First-principles data

Rb2VBr2Cl4 [I4/mmm]
functional: r2SCAN+U+rVV10
minimum vanadium–chlorine bond distance d_min: 2.31 Å
minimum vanadium–bromine bond distance d_min: 2.51 Å
minimum rubidium–bromine bond distance d_min: 3.52 Å